DFT results

Compound & System & Method & Remark & C_Q(⁷¹Ga) [MHz] & ηQ \\
\hline
a-InGaZnO4 (cooling rate 3 K/ps) & Ga atom (bonded to 5 O; 2.29 Å from the defect) at an O vacancy holding one H (charge +1; as H on metal; the missing O was bonded to 2 Ga and 2 Zn; nearest metals Zn at 1.6 Å, Zn at 2.2 Å, Ga at 2.3 Å, Ga at 2.6 Å and Ga at 3.5 Å) & DFT-r2SCAN & such values missed their lab check; a learned potential made the glass & -14.7 & 0.58 \\